At the ωB97M-V//r2SCAN+rVV10 level, the reaction Mo(CO)6 → Mo(CO)5* + CO at a full inhibitor layer of butyl(dimethylamino)dimethylsilane (bound by SiMe2(nBu)(NMe2) + H* → SiC6H15* + C2H7N; 2.1 per nm²) on amorphous SiO2 with 4.1 OH per 100 Å² of surface (lateral cell area: 1.45 nm²) (remark: not checked against measurements; one patch of a glass that a learned potential made; the slab has a lower form) shows a transition-state energy relative to the separated reactants of 1.00 eV, a barrier height measured from the adsorbed state of 1.48 eV, a change in transition-state energy due to the inhibitor (inhibited − uninhibited, most favorable site on each) of 0.78 eV, a ΔE_rxn (separated reactants → adsorbed products) of 0.68 eV and an overall reaction energy, separated reactants to separated products of 0.69 eV. At the HSE06-D3(BJ)//r2SCAN+rVV10 level, the reaction [C4H9O3P]H* + MoCl5 → [C4H9O3P]MoCl4* + HCl at a full inhibitor layer of butylphosphonic acid (bound by BuPO3H2 + OH* → PC4H10O3* + H2O; 5.6 per nm²) on Cu2O(100) with 5.6 bridging OH per nm² (a model of copper's native oxide) (1.43 nm² cell) (remark: not checked against measurements; from a constrained structure, not a true saddle) shows a transition-state energy relative to the separated reactants of 4.36 eV. At the PBE0-D3(BJ) on r2SCAN+rVV10 geometries level, the reaction Si-O + H2 → Si-H + H-O of one molecule with one Si-O bond in FSG (SiOF) with 7 at.% F (modeled as Si36F8O68) (representative scissile bond of 1.62 Å, attacked Si center 4-fold coordinated by O, departing O 2-fold by Si with a bond angle of 150°) (remark: barely checked against measurements; the glass is a bond-switching model; probably about 0.2 eV too low, to judge by coupled cluster on molecules) shows a reaction barrier measured from the free molecule and the empty glass of 2.59 eV and an activation energy relative to the molecule's lowest-energy state next to the bond of 2.74 eV. At the r2SCAN+rVV10 level, the reaction Si-N + H2O → Si-OH + H-N of one molecule with one Si-N bond in amorphous Si40O40N18C10H14 cell representing SiOCN with 11 at.% H (one representative 1.76 Å bond, attacked Si coordinated by 2 O and 2 N, leaving N by 3 Si at 119° and 124° to that bond) (remark: barely checked against measurements; the glass is a bond-switching model; probably about 0.2 eV too low, to judge by coupled cluster on molecules; includes a lasting rearrangement of the glass) shows a reaction barrier measured from the free molecule and the empty glass of 1.37 eV. At the optB88-vdW//r2SCAN+rVV10 level, the reaction [C8H17O3P]H* + HfCp(NMe2)3 → [C8H17O3P]Hf(C5H5)(NMe2)2* + HNMe2 (HfCp(NMe2)3 = (cyclopentadienyl)tris(dimethylamido)hafnium) at a full inhibitor layer of octylphosphonic acid (bound by OctPO3H2 → PC8H18O3* + ½ H2; 5.4 per nm²), less one molecule per cell, on bare W(110) (1.48 nm² cell) (remark: not checked against measurements; from a constrained structure, not a true saddle; the reference layer relaxed to a lower form) shows a transition-state energy relative to the separated reactants of 6.65 eV and a barrier height measured from the adsorbed state of 7.57 eV. According to rev-vdW-DF2//r2SCAN+rVV10, the reaction O-[C6H11]* + Hf(NMe2)4 → O-Hf(NMe2)3* + [C6H11]NMe2 (Hf(NMe2)4 = tetrakis(dimethylamido)hafnium) at a full inhibitor layer of 3-hexyne (bound by hexyne + H* → C6H11*; 2.5 per nm²), less one molecule per cell, on amorphous HfO2 with 6.7 OH per 100 Å² of surface (lateral cell area: 1.19 nm²) (remark: not checked against measurements; an unconfirmed saddle; one patch of a glass that a learned potential made) has a transition-state energy relative to the separated reactants of 0.34 eV and a barrier height measured from the adsorbed state of 1.19 eV. According to optB88-vdW//r2SCAN+rVV10, the reaction Ru(dmpd)2 → C14H21Ru* + H* (by C-H scission; Ru(dmpd)2 = bis(2,4-dimethylpentadienyl)ruthenium) at a full inhibitor layer of butanethiol (bound by BuSH → C4H9S* + ½ H2; 5.7 per nm²), less one molecule per cell, on bare Ru(0001) slab (lateral cell area: 1.57 nm²) (remark: not checked against measurements; an unconfirmed saddle) has a transition-state energy relative to the separated reactants of 2.23 eV, a barrier height measured from the adsorbed state of 3.10 eV and a change in transition-state energy due to the inhibitor (inhibited − uninhibited, most favorable site on each) of 4.83 eV. According to r2SCAN+rVV10, the reaction Si-H + H2S → Si-SH + H2 of one molecule with one Si-H bond in amorphous hydrogenated silicon carbonitride (a-SiCN:H) containing 39 at.% hydrogen (Si36N22C28H54 model) (lowest obtained in a survey of bonds of the same type) (remark: barely checked against measurements; the glass is a bond-switching model; probably about 0.2 eV too low, to judge by coupled cluster on molecules) has a reaction barrier measured from the free molecule and the empty glass of 1.33 eV. According to ωB97M-V//r2SCAN+rVV10, the reaction [CH3S]* + Mo(CO)6 → [CH3S]Mo(CO)5* + CO at a full inhibitor layer of methanethiol (bound by MeSH + OH* → CH3S* + H2O; 4.5 per nm²) on amorphous Al2O3 with 7.2 OH per 100 Å² of surface (lateral cell area: 1.11 nm²) (remark: not checked against measurements; one patch of a glass that a learned potential made; the slab has a lower form) has a transition-state energy relative to the separated reactants of 0.50 eV, a barrier height measured from the adsorbed state of 1.26 eV, a ΔE_rxn (separated reactants → adsorbed products) of 0.08 eV and an overall reaction energy, separated reactants to separated products of 0.09 eV. At the optB88-vdW//r2SCAN+rVV10 level, the reaction Ru(tmm)(CO)3 → Ru(tmm)(CO)2* + CO (Ru(tmm)(CO)3 = tricarbonyl(trimethylenemethane)ruthenium) at a full inhibitor layer of trimethoxy(propyl)silane (bound by Si(nPr)(OMe)3 + H* → SiC5H13O2* + CH4O; 2.0 per nm²) on amorphous WO3 with 4.1 × 10¹⁴ OH/cm² (model of W native oxide) (lateral cell area: 1.46 nm²) (remark: not checked against measurements; an unconfirmed saddle; one patch of a glass that a learned potential made) shows a transition-state energy relative to the separated reactants of 1.38 eV, a barrier height measured from the adsorbed state of 2.11 eV and a change in transition-state energy due to the inhibitor (inhibited − uninhibited, most favorable site on each) of 0.64 eV. According to rev-vdW-DF2//r2SCAN+rVV10, the reaction [C5H9O2]* + HfCp(NMe2)3 → NMe2* + [C5H9O2]Hf(C5H5)(NMe2)2* (HfCp(NMe2)3 = (cyclopentadienyl)tris(dimethylamido)hafnium) at a full inhibitor layer of pivalic acid (bound by tBuCOOH → C5H9O2* + ½ H2; 3.4 per nm²), less one molecule per cell, on bare Cu(111) (1.48 nm² cell) (remark: not checked against measurements; a lower path may exist) has a transition-state energy relative to the separated reactants of 0.87 eV and a barrier height measured from the adsorbed state of 1.80 eV. According to PBE0-D3(BJ) on r2SCAN+rVV10 geometries, the reaction Si-O + HF → Si-F + H-O of one molecule with one Si-O bond in Al2SiO5 glass (at one 1.58 Å bond of the attacked SiO4 unit, selected for low transition-state energy, the leaving O bridging 1 Si and 1 Al at an angle of 142°) (remark: barely checked against measurements; a learned potential made the glass; other bonds change too; probably about 0.2 eV too low, to judge by coupled cluster on molecules; the search is unsure in glasses with a metal; the highest of 4 saddles; the H passes by way of another atom; the attacked bond doesn't fully break) has a reaction barrier measured from the free molecule and the empty glass of 0.02 eV and an activation energy relative to the molecule's lowest-energy state next to the bond of 0.61 eV. At the r2SCAN+rVV10 level, the reaction N-H* + Ru(EtCp)(dmpd) → N-Ru(dmpd)* + EtCpH (Ru(EtCp)(dmpd) = (2,4-dimethylpentadienyl)(ethylcyclopentadienyl)ruthenium) at a full inhibitor layer of acetylacetone (enol) (bound by Hacac + NH2* → C5H7O2* + NH3; 3.4 per nm²) on amorphous Si3N4 with 4.3 NH2 and 4.3 NH per 100 Å² of surface (lateral cell area: 1.16 nm²) (remark: not checked against measurements; from a constrained structure, not a true saddle; its edge-sharing tetrahedra may be unusually reactive; one patch of a glass that a learned potential made; the slab has a lower form) shows a transition-state energy relative to the separated reactants of 8.75 eV, a barrier height measured from the adsorbed state of 9.49 eV and a change in transition-state energy due to the inhibitor (inhibited − uninhibited, most favorable site on each) of 7.65 eV. At the rev-vdW-DF2//r2SCAN+rVV10 level, the reaction MoO2Cl2 → MoOCl2* + O* at a full inhibitor layer of acetylacetone (enol) (bound by Hacac → C5H7O2* + ½ H2; 2.7 per nm²), less one molecule per cell, on bare Co(0001) slab (lateral cell area: 1.47 nm²) (remark: not checked against measurements; from a constrained structure, not a true saddle) shows a transition-state energy relative to the separated reactants of -1.51 eV, a barrier height measured from the adsorbed state of 0.53 eV and a change in transition-state energy due to the inhibitor (inhibited − uninhibited, most favorable site on each) of -0.04 eV. At the ωB97M-V//r2SCAN+rVV10 level, the reaction Zr(NMe2)4 → Zr(NMe2)3* + NMe2* (with further changes of bonds; Zr(NMe2)4 = tetrakis(dimethylamido)zirconium) on hydroxylated monoclinic ZrO2(-111), with 4.5 bridging OH per nm² (1.33 nm² cell) (remark: r2SCAN+rVV10 missed its lab check on barriers; a lower path may exist) shows a transition-state energy relative to the separated reactants of -1.89 eV. According to rev-vdW-DF2//r2SCAN+rVV10, the reaction MoO2Cl2 → MoO2Cl* + Cl* at a full inhibitor layer of butanal (bound by butanal → C4H7O* + H*; 3.8 per nm²), less one molecule per cell, on bare C54-TiSi2(001) (1.57 nm² cell) (remark: not checked against measurements; an unconfirmed saddle; the inhibitors move aside, over an unknown barrier; the slab has a lower form) has a transition-state energy relative to the separated reactants of -2.15 eV and a barrier height measured from the adsorbed state of 0.83 eV. According to PBE0-D3(BJ) on r2SCAN+rVV10 geometries, the reaction P-O + HF → P-F + H-O of one molecule with one P-O bond in BPSG with an atomic ratio B:P:Si = 3:2:14 (modeled as Si28B6P4O75) (at a representative 1.57 Å P–O bond, attacked P coordinated by 4 O, leaving O by 1 P and 1 Si, P–O–Si angle 134°) (remark: barely checked against measurements; the glass is a bond-switching model; other bonds change too; probably about 0.2 eV too low, to judge by coupled cluster on molecules; the highest of 2 saddles; the H passes by way of another atom; a higher saddle may lie on the way) has a reaction barrier measured from the free molecule and the empty glass of 1.02 eV and an activation energy relative to the molecule's lowest-energy state next to the bond of 1.54 eV. According to r2SCAN on r2SCAN+rVV10 geometries, the reaction Ca-O + H2O → Ca-OH + H-O of one molecule with one Ca-O bond in CaMgSi2O6 glass (at one 2.36 Å bond picked as typical, with the attacked Ca bonded to 6 O, and the leaving O to 1 Si, 1 Mg and 1 Ca at angles of 104° and 129° to the bond) (remark: barely checked against measurements; a learned potential made the glass; other bonds change too; probably about 0.2 eV too low, to judge by coupled cluster on molecules; the search is unsure in glasses with a metal; the attacked bond doesn't fully break) has a reaction barrier measured from the free molecule and the empty glass of 1.17 eV and an activation energy relative to the molecule's lowest-energy state next to the bond of 1.99 eV. According to PBE0-D3(BJ) on r2SCAN+rVV10 geometries, the reaction Si-CH3 + H2O → Si-OH + CH4 of one molecule with one Si-CH3 bond in OSG (SiCOH) with two methyl groups per three Si atoms (modeled as Si27C18O45H54) (averaged over 3 representative bonds) (remark: barely checked against measurements; the glass is a bond-switching model; probably about 0.2 eV too low, to judge by coupled cluster on molecules) has a reaction barrier measured from the free molecule and the empty glass of 1.88 eV and an activation energy relative to the molecule's lowest-energy state next to the bond of 2.24 eV. At the ωB97M-V//r2SCAN+rVV10 level, the reaction O-H* + HfCl4 → O-HfCl3* + HCl at a full inhibitor layer of acetylacetone (enol) (bound by Hacac + OH* → C5H7O2* + H2O; 3.1 per nm²), less one molecule per cell, on amorphous Ta2O5 with 4.7 OH per 100 Å² of surface (lateral cell area: 1.27 nm²) (remark: not checked against measurements; from a constrained structure, not a true saddle; one patch of a glass that a learned potential made; the slab has a lower form) shows a transition-state energy relative to the separated reactants of -1.75 eV, a barrier height measured from the adsorbed state of 0.96 eV and a change in transition-state energy due to the inhibitor (inhibited − uninhibited, most favorable site on each) of -0.38 eV. According to rev-vdW-DF2 on r2SCAN+rVV10 geometries, the reaction Si-C + HF → Si-F + H-C of one molecule with one Si-C bond in amorphous Si42C10O64 cell representing H-free SiOC with 9 at.% C (attack at Si bearing 2 O and 2 C, at one 2.05 Å bond selected for a low-energy TS, leaving C attached to 4 Si with its other bonds at 100°, 101° and 113° to this one) (remark: barely checked against measurements; the glass is a bond-switching model; probably about 0.2 eV too low, to judge by coupled cluster on molecules) has a reaction barrier measured from the free molecule and the empty glass of 0.89 eV and an activation energy relative to the molecule's lowest-energy state next to the bond of 1.26 eV. According to optB88-vdW//r2SCAN+rVV10, the reaction MoO2Cl2 → MoOCl2* + O* on pristine (110) surface of NiAl (lateral cell area: 0.92 nm²) (remark: r2SCAN+rVV10 missed its lab check on barriers; other bonds change too) has a transition-state energy relative to the separated reactants of -1.80 eV. At the optB88-vdW//r2SCAN+rVV10 level, the reaction Mo(MeCp)(CO)2(NO) → O* + C8H7MoNO2* (Mo(MeCp)(CO)2(NO) = dicarbonyl(methylcyclopentadienyl)(nitrosyl)molybdenum) at a full inhibitor layer of butanethiol (bound by BuSH → C4H9S* + ½ H2; 5.6 per nm²) on pristine (100) surface of TiN (lateral cell area: 1.78 nm²) (remark: not checked against measurements; a structure isn't fully relaxed; the inhibitors move aside, over an unknown barrier; the reference layer relaxed to a lower form; the top may be a constrained point on the way into the layer) shows a transition-state energy relative to the separated reactants of 5.51 eV and a change in transition-state energy due to the inhibitor (inhibited − uninhibited, most favorable site on each) of 7.62 eV. According to r2SCAN on r2SCAN+rVV10 geometries, the reaction Si-O + H2O → Si-OH + H-O of one molecule with one Si-O bond in amorphous ZrSiO4 (at one 1.62 Å bond picked for a low product, with the attacked Si bonded to 4 O, and the leaving O to 1 Si and 2 Zr at angles of 90° and 171° to the bond) (remark: barely checked against measurements; a learned potential made the glass; other bonds change too; probably about 0.2 eV too low, to judge by coupled cluster on molecules; the search is unsure in glasses with a metal; the attacked bond doesn't fully break; a higher saddle may lie on the way) has a reaction barrier measured from the free molecule and the empty glass of 0.42 eV.